DFT results

In/V co-substituted rutile TiO₂ (1 In and 1 V per 8 f.u., each replacing one Ti), lowest arrangement found, stress-free, space group P1 / r²SCAN+rVV10 (remark: not checked against measurements) / largest displacement of O from its ideal site 0.25 Å
Gd/Ta co-substituted rutile TiO₂ (1 Gd and 1 Ta per 8 f.u., each replacing one Ti), lowest arrangement found, stress-free, space group P1 / r²SCAN+rVV10 (remark: not checked against measurements) / largest displacement of O from its ideal site 0.35 Å
Y/F co-doped SrTiO₃ perovskite (1 Y replacing Ti and 1 F replacing O per 8 f.u.), lowest arrangement found, stress-free, space group P1 / r²SCAN+rVV10 (remark: not checked against measurements) / largest displacement of O from its ideal site 0.49 Å / largest displacement of F from its ideal site 0.51 Å
In/Sb co-substituted rutile TiO₂ (1 In and 1 Sb per 8 f.u., each replacing one Ti), lowest arrangement found, stress-free, space group Cm / r²SCAN+rVV10 (remark: not checked against measurements) / largest displacement of O from its ideal site 0.19 Å